DFT results

We ran LDA on the Ga2PoSe4(100) surface in I4/m, No. 87 (slab thickness = 11.3 Å) and found that its ionization potential (IP) is 5.66 eV.
When a sheet of In4S2Se3Te in Pm (2 layers) is calculated with r²SCAN+D3(BJ) (remark: doubtful), the ionization potential (IP) is 6.09 eV.
We ran r²SCAN+rVV10 on the GeNaP(11-20) surface in P6_3mc, No. 186 (slab thickness = 9.0 Å) and found that its ionization potential (IP) is 3.74 eV.
When the (010) surface of Sr4O3F2 in C2/m (3.6 Å film) is calculated with PBEsol, the ionization potential (IP) is 3.44 eV.
We ran TASK on a sheet of Ga4In2SeTe5 (remark: doubtful) and found that its ionization potential (IP) is 5.32 eV.
When a (110) film of CaMgP2Sr (about 8 Å thick, orientation given in the ordered crystal's axes, with mercury in place of the outermost calcium) is calculated with HSE06, the ionization potential (IP) is 4.20 eV.
When a sheet of Ga2InSe2Te in Cm, No. 8 (2-layer) is calculated with HSE12s (remark: doubtful), the ionization potential (IP) is 5.57 eV.
We ran HSE06+D3 on a sheet of orthorhombic silicon diarsenide in Pbam, No. 55 (1-layer-thick film) and found that its ionization potential (IP) is 5.75 eV.
We ran LDA on a sheet of S4SnTe in C2/m, No. 12 (5-layer) (remark: doubtful: the cell may not be fully relaxed) and found that its ionization potential (IP) is 6.00 eV.
When the ordered Ba0.25Sr0.75S(110) surface in P4/mmm, No. 123 (slab thickness = 9.1 Å) is calculated with r2SCAN, the ionization potential (IP) is 4.51 eV.
When the BeGeTe4Tl2(001) surface in I-42m, No. 121 (slab thickness = 6.5 Å) is calculated with PBEsol, the ionization potential (IP) is 4.61 eV.
We ran r²SCAN+D3(BJ) on a sheet of plutonium triiodide (PuI3) in Cmcm, No. 63 (1-layer-thick film) and found that its ionization potential (IP) is 5.57 eV.
When the Ba4Br4Ge(010) surface in C2/m, No. 12 (slab thickness = 9.5 Å) is calculated with rev-vdW-DF2, the ionization potential (IP) is 2.73 eV.
We ran LDA on a sheet of BiSb3Se4Te2 in Cm, No. 8 (2-layer) (remark: doubtful) and found that its ionization potential (IP) is 5.58 eV.
When a sheet of CaF12Sb2 in C2, No. 5 (2-layer) is calculated with rVV10, the ionization potential (IP) is 10.73 eV.
We ran LDA on the AuCsSSe2(001) surface in C2/c, No. 15 (slab thickness = 7.0 Å) and found that its ionization potential (IP) is 5.00 eV.